Calculated properties

K4PtP2 (R-3m, #166), Ba at the K position (6-fold site), 1 of 16 replaced by PET-OMat-S (machine-learned potential) -> substitution energy E_sub -1.11 eV
Y3RhSi3 (P-1, #2), Ge at the Si position (next to 1 Rh, 1 Si and 7 Y), 1 of 12 replaced by MACE-MPA-0 (machine-learned potential) -> substitution energy E_sub -0.10 eV
Sc3PtGa2Al3 (P-62m, #189), Mn at the Sc position, 1 of 9 replaced by HSE06 -> substitution energy E_sub 1.72 eV
AlB2-type TaB2, Ti at the Ta position, 1 of 8 replaced by LDA (remark: doubtful: it includes the strain energy of another functional's geometry) -> substitution energy E_sub -1.54 eV
Zr5InPb3 (P63/mcm, #193), Mo at the Zr position (7-fold site), 1 of 20 replaced by SevenNet-0 (machine-learned potential) -> substitution energy E_sub 1.95 eV
CaV2O6 (C2/m), C substituting for O (site 3 of 3), 1 in 18 by SCAN (remark: doubtful: it includes the strain energy of another functional's geometry) -> substitution energy E_sub 8.39 eV
beta-W, substitutional Na (14-fold site), 1 of 32 replaced by r²SCAN -> substitution energy E_sub 4.45 eV
Sr3Au4Cu2 (C2/m), Mn substituting for Cu, 1 in 6 by PET-OMat-S (machine-learned potential) -> substitution energy E_sub 0.87 eV
TiMo11 (C2/m, #12), Hf at the Mo position (site 4 of 5), 1 of 33 replaced by r²SCAN -> substitution energy E_sub 0.12 eV
CaGa4O7 (C2/c, #15), Ge at the Ga position (site 1 of 2), 1 of 8 replaced by r²SCAN -> substitution energy E_sub 2.62 eV
Zr3Pd4 (R-3), Zn substituting for Pd (site 2 of 3), 1 in 16 by PBEsol -> substitution energy E_sub 0.92 eV
CuCoGaO4 (Imma, #74), Ni at the Co position, 1 of 4 replaced by r²SCAN+rVV10 (remark: not the ground state) -> substitution energy E_sub 0.69 eV
Sn2S3Se (P3m1, #156), As at the S position (site 4 of 6), 1 of 18 replaced by r²SCAN (remark: doubtful: it includes the strain energy of another functional's geometry) -> substitution energy E_sub 2.08 eV
Sc2S3 (Fddd, #70), Br at the S position (site 2 of 2), 1 of 24 replaced by PET-OMat-S+D3(BJ) (machine-learned potential) -> substitution energy E_sub 0.00 eV
Ga4Al4PAs7 (R3, #146), In at the Al position (site 2 of 2), 1 of 8 replaced by MACE-MPA-0 (machine-learned potential) -> substitution energy E_sub 0.56 eV
V2TaMoS8 (P-6m2, #187), I at the S position (site 4 of 4), 1 of 24 replaced by r²SCAN-L (remark: doubtful: it includes the strain energy of another functional's geometry) -> substitution energy E_sub 0.86 eV